{"formula": "amorphous oxide of In and Zn in the atomic ratio 1:5", "case": "O atom (neighbours Zn at 1.95 Å (which has 4 O), Zn at 2.04 Å (5 O), Zn at 2.05 Å (4 O), Zn at 2.11 Å (4 O); 1.92 Å from the defect) at an O vacancy (charge +2; the missing O was bonded to 4 Zn; nearest metals Zn at 1.9 Å, Zn at 2.0 Å, Zn at 2.1 Å, Zn at 2.5 Å and Zn at 2.9 Å), broadened by 1 eV, energy scale aligned to the experimental peak of ZnO", "xc": "r2SCAN with half a core hole", "remark": "such values missed their lab check; a learned potential made the glass", "oxygen K-edge XAS onset (0.25 Mb cross-section threshold) [eV]": 531.86, "intensity-weighted mean energy of the O K-edge absorption (528–548 eV) [eV]": 538.38, "O K-edge XAS peak position (1st of 2 peaks) [eV]": 535.5, "O K-edge NEXAFS peak energy (2nd peak out of 2) [eV]": 542.7}
{"formula": "bilayer of GaSe-type Ga2SeTe (Te-Ga-Ga-Se from the bottom) on GaSe-type Ga2SeTe (Se-Ga-Ga-Te from the bottom) midway between AbbA BaaB and AbbA CbbC stacking", "case": "stacking written from the bottom layer up, anion sites capitalized", "xc": "r2SCAN+rVV10", "remark": "not checked against measurements", "energy relative to AbbA BaaB stacking [meV per unit cell]": 19.84, "spacing of the atomic planes bounding the van der Waals gap [angstrom]": 3.732}
{"formula": "homogeneous gas reaction in which TaHI4 and SiH4 swap ligands to yield TaH2I3 and SiH3I", "xc": "CCSD(T)//ωB97X-D3(BJ)", "remark": "not checked against measurements; its basis overbinds saddles with such heavy atoms, so the barrier is probably too low", "enthalpy of activation at 298 K (singlet pathway, from separated reactants) [kJ/mol]": 76.1}
{"formula": "adsorbed SiBrCl on Sc–Si-terminated ScSi(010) (lattice constants ordered c < a < b)", "xc": "rev-vdW-DF2", "remark": "some starts fell apart, so it may be short-lived", "total net Bader charge summed over the adsorbate atoms [e]": -1.48, "ΔΦ (after minus before adsorption) at one adsorbate per 1.16 nm² [eV]": 0.91, "maximum harmonic vibrational wavenumber of the adsorbate [cm⁻¹]": 241}
{"formula": "elementary step CH3C(O)2CHC(O)O* + * → CH3C(O)2CC(O)O* + H* on Rh(100)", "xc": "optB88-vdW//rev-vdW-DF2", "remark": "not checked against measurements", "surface reaction energy ΔE, each adsorbate in its own cell [eV]": 0.18}
{"formula": "gas-phase dissociative ionization e⁻ + Ru(vtms)(CO)3 → Ru(CO)3 + SiMe3(vinyl)⁺ + 2 e⁻", "case": "vtms: vinyltrimethylsilane", "xc": "PBE0-D3(BJ)//ωB97X-D3(BJ)", "remark": "not checked against measurements", "thermodynamic energy threshold E_thr at 0 K [eV]": 10.65}
{"formula": "Ni2Si (dinickel silicide)", "sg": "Pnma, no. 62", "case": "Si-site Os, chemical-potential range limited by precipitation of the pure elements or by vacancies forming spontaneously, without other compounds as competing phases", "xc": "optB86b-vdW on r2SCAN geometries", "remark": "not checked against measurements", "solution energy of Os under Ni-rich conditions, relative to bulk Os [eV]": 1.79, "solution energy of Os under Si-rich conditions, relative to bulk Os [eV]": 3.40}
{"formula": "Ta3N5", "sg": "Cmcm", "case": "Rh on Ta's site, on the 8f site with 6 N neighbours at a mean 2.09 Å", "xc": "DFT-HSE06", "remark": "less sure for a partly filled d or f shell; a charge may not be stable", "(4+/3+) defect level above the top of the valence band [eV]": 0.56, "(4+/3+) defect level below the bottom of the conduction band [eV]": 1.71, "(3+/2+) defect level above the top of the valence band [eV]": 0.61, "(3+/2+) defect level below the bottom of the conduction band [eV]": 1.66}
{"formula": "reaction ZrCp2Cl2(g) + 2 SiH3N(CH3)2(g) → ZrSi2(s) + 6 C2H4(g) + 2 HCN(g) + 2 HCl(g)", "xc": "RPBE//rev-vdW-DF2", "remark": "this method missed its lab check, putting depositions too far uphill", "electronic reaction energy ΔEr [eV]": 6.52, "free energy of reaction, ΔGr, at 200 °C and a partial pressure of 1 bar for each gas [eV]": 1.08, "free energy of reaction, ΔGr, at 300 °C and a partial pressure of 1 bar for each gas [eV]": 0.01, "free energy of reaction, ΔGr, at 400 °C and a partial pressure of 1 bar for each gas [eV]": -1.04}
{"formula": "β-ZrF4(100) carrying one extra ZrF4 formula unit", "case": "reaction Zr(OCH3)2* + 2 F* → ZrF2(OCH3)2(g) at the added Zr atom (originally bonded to 6 F), cell area 1.54 nm²", "xc": "r2SCAN+rVV10", "remark": "not checked against measurements", "E_des of the etch product [eV]": 2.71}
{"formula": "SiO2(101) surface (α-cristobalite) bearing 4.9 OH/nm² as single silanols", "case": "reaction O-Cu(dmap)* + H2 → O-CuH* + Hdmap (co-reactant's ligand exchange; following O-H* + Cu(dmap)2 → O-Cu(dmap)* + Hdmap; the grafted Cu is bonded to one O and one OH of the surface; dmap = 1-dimethylamino-2-propoxo), surface supercell of 1.63 nm²", "xc": "transition-state theory on rev-vdW-DF2//r2SCAN+rVV10", "remark": "r2SCAN+rVV10 missed its lab check on barriers; the products lie above the transition state; the reference surface relaxed to a lower form", "log10 of the reaction rate per free site in s⁻¹ from the gas at 1 Torr and 100 °C": -10.8, "log10 of the reaction rate per free site in s⁻¹ from the gas at 1 Torr and 200 °C": -7.6, "log10 of the reaction rate per free site in s⁻¹ from the gas at 1 Torr and 300 °C": -5.6, "log10 of the reaction rate per free site in s⁻¹ from the gas at 1 Torr and 400 °C": -4.1}
{"formula": "hydroxylated α-Al2O3(1-102), with 4.1 terminal OH and 4.1 bridging OH per nm²", "case": "Cl atom (in Cl3Si; bonded to Si; one of 3 alike) of reacted SiCl4 (split into Cl3Si (on O) and Cl (on Al)), coverage 0.82 per nm²", "xc": "HSE06 ΔSCF on r2SCAN+rVV10 geometries", "remark": "its lab check passed, but had no case like this; other products may be lower", "Cl 2p3/2 binding energy (referenced to the vacuum level of the adsorbate-free surface, calibrated to one measured line) [eV]": 206.05}
{"formula": "SiH3Cl on silicon-terminated CoSi2(111) with a pre-existing acetylacetonate (acac) coverage of 3.4 per nm²", "case": "1.49 nm² cell, acac: acetylacetonate", "xc": "rev-vdW-DF2", "remark": "this method missed its lab check on clean surfaces; the layer has a lower arrangement that the search missed", "surface binding energy of the adsorbate, Eb (negative if bound) [eV]": -0.23}
{"formula": "fluorine-passivated Si(100)-2×1 surface with a single F on every dimer atom", "case": "surface Si atom (bonded to F and 2 Si, and to O of the adsorbate; 1.4 Å below the adsorbate-free surface's top heavy atom) beside reacted HCOOH (inserted into a surface Si-Si bond), surface coverage 0.85 nm⁻²", "xc": "r2SCAN on r2SCAN+rVV10 geometries", "remark": "other products may be lower", "ground-state QTAIM charge of Si [e]": 1.61, "Bader charge on Si in the core-hole state, including the charge of the hole [e]": 0.90}
{"formula": "polar-face SiO2/4H-SiC interface model 4", "case": "C atom (bonded to 1 N at 1.43 Å and 3 C at 1.64 to 1.69 Å; bonded to the added N; 0.9 Å into the 4H-SiC from the interface at the Si face (0001) of 4H-SiC) at a regular C-C bond with added NH (charge 0; 0.1 Å into the 4H-SiC from the interface at the Si face (0001) of 4H-SiC) in a stack", "xc": "PBEsol ΔSCF on HSE06 geometries", "remark": "atoms' shifts narrowly missed their lab check; one small model of the interface; a bond of the stack has broken; the named bond stays whole, and another breaks", "C 1s core-level shift relative to the mean binding energy inside defect-free 4H-SiC [eV]": 3.44, "initial-state part of ΔEB(C 1s) w.r.t. the mean EB of interior sites in 4H-SiC with the defect absent [eV]": 3.09, "C 1s CLS, final-state part (ref. mean line inside defect-free 4H-SiC) [eV]": 0.35}
{"formula": "rutile TiO2", "sg": "P42/mnm", "case": "Mo on Ti's site, charge 0, spin 1, about C2h symmetry, nucleus: O with 3 Ti at 1.94 to 1.97 Å, 5.44 Å from the atom with the most spin, mean of 2 alike", "xc": "r2SCAN on HSE06 geometries", "remark": "in a test radical the isotropic part was over 25% off the all-electron value", "¹⁷O A_iso [MHz]": -1.02, "A_dip(¹⁷O) (A∥ = A_iso + 2A_dip) [MHz]": 0.04}
{"formula": "W2N", "sg": "I41/amd", "case": "free-standing 0.78 nm diameter [110] nanowire, 24 atoms per repeat, as W16N8", "xc": "RPBE on rescaled r2SCAN geometries", "remark": "partly reconstructed from the ideal cut; functionals differ widely on its moments; its moments gain little, and may vanish with more k-points", "largest local magnetic moment on any atom [μB]": 0.15, "minimum local magnetic moment (negative if antiparallel to the largest) [μB]": -0.02, "sum of local magnetic moments per 24-atom cell [μB]": 0.26}
{"formula": "the third transition state in the aqueous oxidation of the Si-Ge bond of Si(OH)3-Ge(GeH3)3 (a cluster model of SiGe) by peracetic acid", "case": "3 further explicit waters, etchant at 1 mol/L, multistep oxidation; at this point: Ge-O forms, Si-Ge breaks, O-O breaks and H transfer", "xc": "ωB97M-V/SMD//B3LYP-D4", "Wiberg bond order (WBO) of the silicon–germanium bond to the leaving group": 0.67, "IAO charge on the central Si atom [e]": 1.63, "partial charge on the leaving germanium from intrinsic atomic orbital analysis [e]": -0.18}
{"formula": "MoN", "sg": "Pnma", "case": "Fe migration by the vacancy mechanism, on Mo's site, paired with a vacancy of Mo, axes b < c < a, rich limits set by the pure elements or spontaneous vacancies, ignoring other compounds", "xc": "optB86b-vdW on r2SCAN geometries", "remark": "the same calculation in r2SCAN missed its lab check; the perfect host can distort, which makes this less sure; diffusion in real samples may be far faster", "activation energy of diffusion with equilibrium vacancies, Mo-rich [eV]": 3.42, "activation energy of diffusion with equilibrium vacancies, N-rich [eV]": 2.34}
{"formula": "the gas-phase protolysis Pt(acac)2 + H2O2 → Pt(acac)(OOH) + Hacac", "case": "Hacac: acetylacetone (enol), acac: acetylacetonate", "xc": "PW6B95-D3(BJ)//ωB97X-D3(BJ)", "remark": "the same calculation in ωB97M-V missed its lab check on transition metals' reaction enthalpies", "ΔrH(298 K) [kJ/mol]": 125.5}
{"formula": "bare AlN(10-10)", "case": "surface Al atom (bonded to 3 N, and to O of the adsorbate; level with the adsorbate-free surface's top heavy atom; Al-N 1.83 to 1.94 Å, Al-adsorbate O 1.90 Å) beside intact adsorbed CoCp(CO)2, coverage 1.08 per nm²", "xc": "r2SCAN ΔSCF on r2SCAN+rVV10 geometries", "remark": "its lab check passed, but had no case like this; its calibration, in a metal, may not carry over", "Al 2p3/2 binding energy (referenced to the vacuum level of the adsorbate-free surface, calibrated to one measured line) [eV]": 78.89}
{"formula": "S substituting for Si, plus added H, near the SiO2/Si(001) interface in structural model 3", "case": "3.7 angstroms inside the silicon from interface 1", "xc": "HISS", "remark": "one site in one model; one charge is only metastable; the same calculation in HSE06 missed its lab check", "E(+1/0) − EV, with EV of Si [eV]": 1.49, "E(0/-1) − EV, with EV of Si [eV]": 1.52}
{"formula": "bare Al(111) surface", "case": "band of the C-H stretch of CH bonded to Al and two C (mixed with the C-H stretch of CH bonded to two C; one mode per cell) at the reacting site after the step RuCp2 → Ru(C5H5)* + C5H5*, simulation cell of 1.1 nm²", "xc": "rev-vdW-DF2", "remark": "not checked against measurements; the product may have lower forms", "surface-normal component of the infrared intensity per cell [km/mol]": 0.0}
{"formula": "(0001) surface of β-Si3N4 covered by 6.0 NH2 and 6.0 NH per nm²", "case": "reaction N-Si(SiCl3)Cl2* + N2H4 → N-Si(SiCl3)Cl(NHNH2)* + HCl (co-reactant's ligand exchange; following N-H* + Si2Cl6 → N-Si(SiCl3)Cl2* + HCl; the grafted Si is bonded to one NH of the surface; SiCl3 = trichlorosilyl), surface supercell of 1.50 nm²", "xc": "transition-state theory on rev-vdW-DF2//r2SCAN+rVV10", "remark": "r2SCAN+rVV10 missed its lab check on barriers; a higher saddle may lie on the way; the products lie above the transition state", "log k (base 10, s⁻¹) referenced to the adsorbed state, T = 300 °C": 6.6, "log k (base 10, s⁻¹) referenced to the adsorbed state, T = 400 °C": 7.7}
{"formula": "3C-SiC(001)-2x1, H-covered except at the site", "case": "reaction H2(g) + Cl* → H* + HCl(g) (exchange with a surface group; the two bonds swap partners) at a surface Si atom, H adsorbed on a neighbouring Si atom, 1.52 nm² slab cell", "xc": "transition-state theory on rev-vdW-DF2//r2SCAN+rVV10", "remark": "not checked against measurements", "log10 of the reaction rate per free site in s⁻¹ from the gas at 1 Torr and 1100 °C": -3.4, "log10 of the reaction rate per free site in s⁻¹ from the gas at 1 Torr and 1350 °C": -2.1, "log10 of the reaction rate per free site in s⁻¹ from the gas at 1 Torr and 1600 °C": -1.2}
{"formula": "wurtzite gallium nitride", "case": "pair made of Ga-site In and Ga-site Mn, charge 0, spin 2, about Cs symmetry, nucleus: Ga with 4 N at 1.94 to 1.95 Å, 3.15 Å from the atom with the most spin, mean of 2 alike", "xc": "DFT-HSE06", "remark": "the isotropic part lacks core polarization", "isotropic hf interaction constant a of ⁶⁹Ga [MHz]": 14.7, "⁶⁹Ga anisotropic hyperfine parameter b (A∥ = a + 2b) [MHz]": 0.89}
{"formula": "pristine W(110)", "case": "Hf atom (bonded to 3 N and C, and to 3 W of the surface) of intact adsorbed HfCp(NMe2)3, surface coverage 0.88 nm⁻²", "xc": "r2SCAN ΔSCF on r2SCAN+rVV10 geometries", "remark": "its lab check passed, but had no case like this; partly dissociated, with a bond stretched by over 18%; its calibration, in a metal, may not carry over; less sure for a transition metal in a compound", "Hf 4f7/2 core-level binding energy (CLBE, Fermi-level reference, aligned to one measured peak) [eV]": 14.99}
{"formula": "bixbyite indium oxide", "sg": "Ia-3, no. 206", "case": "In-site Ru, charge +1, spin 1, on the In site with 6 O at a mean 2.18 Å, about Ci symmetry, nucleus: In with 6 O at 2.12 to 2.22 Å, 3.83 Å from the atom with the most spin, mean of 2 alike", "xc": "DFT-HSE06", "NQCC of ¹¹⁵In [MHz]": -121, "nuclear quadrupole coupling asymmetry η": 0.63, "net spin within the atom's Voronoi cell [electrons]": 0.001}
{"formula": "TS for gas-phase activation of H2O by Ru(CH2CHCHCH2)(CO)2 via oxidative addition to form RuH(CH2CHCHCH2)(OH)(CO)2", "case": "on the singlet surface", "xc": "ωB97X-D3(BJ)", "imaginary-mode wavenumber (magnitude) [cm⁻¹]": 1100, "Σq_Hirshfeld (atoms of reactant 1) [e]": 0.22}
{"formula": "amorphous oxide of In and Ga in the atomic ratio 2:1", "case": "O atom (bonded to 2 In and 2 Ga at 1.97 to 2.22 Å), pristine structure from quench run 7", "xc": "DFT-r2SCAN", "remark": "such values missed their lab check; a learned potential made the glass", "¹⁷O QCC (C_Q) [MHz]": 1.93, "asymmetry parameter of the nuclear quadrupole interaction": 0.65}
{"formula": "Ru (ruthenium)", "sg": "P63/mmc, no. 194", "case": "P substitutional, supercell with 96 lattice sites", "xc": "DFT-r2SCAN", "P Bader charge [e]": -0.35, "shortest P-Ru interatomic distance [angstrom]": 2.63, "P off-site displacement [angstrom]": 0.00, "number of atoms in the first coordination shell around P": 12, "defect relaxation volume [Å^3]": -1.3, "minimum eigenvalue of the force-dipole tensor [eV]": -2.8}
{"formula": "dissociation of HCN* into CH* and N* on the Si-terminated NbSi2(10-12) surface precovered with 3.9 Si atoms/nm²", "case": "A = 1.53 nm²", "xc": "optB88-vdW//rev-vdW-DF2", "remark": "the same calculation in rev-vdW-DF2 missed its lab check on clean surfaces' barriers; the surface itself rearranges; an adsorbed state may be short-lived; the search may have missed a lower arrangement of the layer", "reverse barrier referenced to the products adsorbed separately [eV]": 2.13}